Simulation summary

| compound | symmetry | method | result |
|---|---|---|---|
| orthorhombic Sr5Au2Si2 | Cmce, no. 64 | r2SCAN | smallest silicon–silicon separation d_min 2.45 angstrom; distance between the nearest strontium and gold atoms 3.21 angstrom; distance between the nearest strontium and silicon atoms 3.28 angstrom |
| orthorhombic NbPd2Ge3 | Pmc21, no. 26 | r2SCAN | distance between the nearest palladium and germanium atoms 2.50 angstrom; distance between the nearest niobium and germanium atoms 2.62 angstrom |
| monoclinic Bi2MgSnO6 | P21/c, no. 14 | r2SCAN | distance between the nearest tin and oxygen atoms 2.07 angstrom; distance between the nearest magnesium and oxygen atoms 2.10 angstrom; distance between the nearest bismuth and oxygen atoms 2.24 angstrom |
| orthorhombic AmClF2 | Cmcm, no. 63 | r2SCAN | distance between the nearest americium and fluorine atoms 2.39 angstrom; distance between the nearest americium and chlorine atoms 2.82 angstrom |